DFT results

* TiTaSi(111) (space group Fmmm): r2SCAN work function Φ 3.72 eV
* ThPd3(110) (space group Pm-3m): r2SCAN work function Φ 3.90 eV
* Mn3Fe(010) (space group Immm): r2SCAN work function Φ 4.46 eV
* Y3Ni(021) (space group Pnma): r2SCAN work function Φ 3.21 eV
* W2Al(001) (space group P4_2/mnm): r2SCAN work function Φ 4.19 eV
* CoNiSi(013) (space group Pnma): r2SCAN work function Φ 5.01 eV
* CaGaAs(103) (space group Pnma): r2SCAN work function Φ 3.75 eV
* CaB4 (calcium tetraboride) (space group P4/mbm), (211) surface: r2SCAN work function Φ 4.01 eV
* Ni2PdP(001) (space group I-4), no spin: r2SCAN work function Φ 5.01 eV
* Fe2CoAl (space group F-43m), (210) surface: r2SCAN work function Φ 4.28 eV
* Fe7Co4Ga(1-20) (space group P-1): r2SCAN work function Φ 4.80 eV
* Pd3Au2Bi(11-20) (space group P-3m1): r2SCAN work function Φ 4.75 eV
* Fe3Rh(103) (space group P4/mmm): r2SCAN work function Φ 4.38 eV
* Ti3MoGa2 (space group P-3m1), (10-12) surface: r2SCAN work function Φ 4.52 eV
* BiInS2(101) (space group P2_1/m): r2SCAN work function Φ 4.92 eV
* V5Te4(20-1) (space group C2/m): r2SCAN work function Φ 4.09 eV